DFT results

Task: estimate the HSE result for near-interface O vacancy in Si$_4$O$_5$N$_2$/Si(001) (distance from interface 1 into the amorphous Si$_4$O$_5$N$_2$: 4.7 Å) (remark: one site in one model; one charge is only metastable; the defect moves or rebonds away from this site; its rebonding leaves an atom further out short of a bond; this method missed its lab check).
Answer: (+2/+1) charge transition level above the Si VBM -0.35 eV